Computed values

Crystal  Space group  Case  Functional  Remark  Result  lab value
orthorhombic KLiGe$_{2}$  Imm2  -  DFT-PBEsol  -  harmonic average of the effective mass of holes over crystal directions 0.896 mₑ  -
orthorhombic Al$_{3}$P$_{2}$As  Pmm2  strained +3.6% in shear between [001] and [100]  DFT-r2SCAN  -  harmonic average of the effective mass of holes over crystal directions 0.339 mₑ  -
6H-ZnSe  -  -  RPBE  -  harmonic average of the effective mass of holes over crystal directions 0.274 mₑ  ZnSe (phase not stated): hole mass = 0.6 m_e (300 K, zincblende and wurtzite not distinguished)
trigonal CdZnSe$_{2}$  P3m1  strained +1.5% in shear between [1-100] and [0001]  DFT-PBEsol  doubtful: the differences between the cells may be largely numerical noise or rounding  harmonic average of the effective mass of holes over crystal directions 0.194 mₑ  -
NaNbSe2  P63/mmc  +1.2% biaxial strain in the (0001) plane  DFT-PBE  -  harmonic average of the effective mass of holes over crystal directions 0.740 mₑ  -
InGaAlP3  Imm2  -  WC  -  harmonic average of the effective mass of holes over crystal directions 0.230 mₑ  -
orthorhombic YScGaN$_{3}$  Imm2  lattice parameters set to YScAlN$_{3}$ values  DFT-PBEsol  -  harmonic average of the effective mass of holes over crystal directions 0.475 mₑ  -
orthorhombic Mg$_{2}$CdSnS$_{4}$  Pmm2  -  rev-vdW-DF2  doubtful  harmonic average of the effective mass of holes over crystal directions 0.592 mₑ  -
monoclinic Sc$_{4}$Ga$_{3}$BN$_{8}$  Pm  pressure: 3 GPa  GLLB-SC  -  harmonic average of the effective mass of holes over crystal directions 1.442 mₑ  -
hexagonal AlBN$_{2}$  P-6m2  pressure: 1.5 GPa  PBE+D3  -  harmonic average of the effective mass of holes over crystal directions 1.854 mₑ  -
tetragonal Sr$_{2}$ZrPbO$_{6}$  P4mm  -  DFT (LDA)  doubtful  harmonic average of the effective mass of holes over crystal directions 1.771 mₑ  -
rhombohedral Ga$_{3}$AlS$_{6}$  R3  -  DFT-PBE  -  harmonic average of the effective mass of holes over crystal directions 0.579 mₑ  -
monoclinic In$_{3}$AlN$_{4}$  Pm  -  PBE+D3  doubtful: the gap is so narrow that the bands may be inverted  harmonic average of the effective mass of holes over crystal directions 0.139 mₑ  -
MgZnO2  R-3m  +2% biaxial strain in the (0001) plane  DFT-PBE  -  harmonic average of the effective mass of holes over crystal directions 1.214 mₑ; E$_{strained}$ − E$_{unstrained}$ 7.692 meV per atom; average in-plane stress (tensile positive) 6.279 GPa  -
Mo4Se3Te5  Pm  -  DFT (LDA)  -  harmonic average of the effective mass of holes over crystal directions 1.212 mₑ  -
orthorhombic TiSiO$_{4}$  Cmmm  -  DFT-PBE  -  harmonic average of the effective mass of holes over crystal directions 1.917 mₑ  -
tetragonal Al$_{2}$PAs  P-4m2  -  DFT (LDA)  -  harmonic average of the effective mass of holes over crystal directions 0.291 mₑ  -
cubic Rb$_{2}$AgSbCl$_{6}$  Fm-3m  -  DFT-r2SCAN  -  harmonic average of the effective mass of holes over crystal directions 0.387 mₑ  -
Zr3PtS8  R-3m  -  DFT-r2SCAN  -  harmonic average of the effective mass of holes over crystal directions 0.694 mₑ  -
InGa2Al2As5  I-4m2  -  r2SCAN+D3(BJ)  -  harmonic average of the effective mass of holes over crystal directions 0.176 mₑ  -
tetragonal Si$_{2}$CGe  I-42d  under biaxial strain of +2% in the (001) plane  GFN1-xTB (tight binding)  doubtful  harmonic average of the effective mass of holes over crystal directions 0.617 mₑ  -
tetragonal La$_{2}$CrO$_{6}$  I-42m  under biaxial strain of -1.5% in the (001) plane  DFT-PBEsol  doubtful  harmonic average of the effective mass of holes over crystal directions 2.467 mₑ  -
cubic HfO$_{2}$  -  pressure: 6 GPa  DFT-PBEsol  -  harmonic average of the effective mass of holes over crystal directions 0.701 mₑ  -
hexagonal GaI$_{3}$O$_{9}$  P6$_{3}$  under biaxial strain of +3.6% in the (0001) plane  DFT-PBE  doubtful  harmonic average of the effective mass of holes over crystal directions 6.438 mₑ  -